formula & symmetry & theory & remark & energy of mixing from Mg2ZrTiN4 and Zn2ZrTiN4 in the P2/m structure [meV/atom] \\
\hline
MgZnZrTiN4 & P2/m & r2SCAN & doubtful: the cell and its end members may not have kept one structure & -9.530 \\